Formula & Space group & Case & Theory & Relative coherence contribution to the lattice thermal conductivity at room temperature (BTE, r2SCAN, one element's mass changed) [%] & 4-phonon to total scattering rate ratio τ_4ph⁻¹/τ_tot⁻¹ for heat-carrying modes with one element's mass rescaled (phonon BTE, r2SCAN, 300 K) [%] & Mean free path above which phonons carry half of the heat at room temperature (Boltzmann transport equation, r²SCAN, altered mass for one element) [nm] & a-axis lattice thermal conductivity κ_lat at room temperature with mass substitution on one element (r2SCAN, phonon BTE) [W m-1 K-1] & κ_l,b (300 K, BTE, r2SCAN, mass substitution on one element) [W m-1 K-1] & κ_ph ∥ c (300 K, phonon BTE, DFT-r2SCAN, modified mass for one element) [W m-1 K-1] \\
\hline
BeCdGe2As4 & I-4 & temperature: 300, grain: 20, mass of: Be, mass: 72.6 & Boltzmann equation in r²SCAN, with Be's mass set to 72.6 & 0.85 & 7.1 & 169.6 & 11.65 & 11.65 & 10.80 \\